compound	space group	system	theory	result
orthorhombic Al$_{2}$AsSb (010)	Pmn2$_{1}$	-	r²SCAN+rVV10	surface energy per unit area 0.8 J/m2
cubic LiMgPt$_{2}$	Fm$\bar{3}$m	neutral Mg-site vacancy, Mg-rich growth conditions	DFT (r2SCAN)	ΔE$_{f}$ 3.1 eV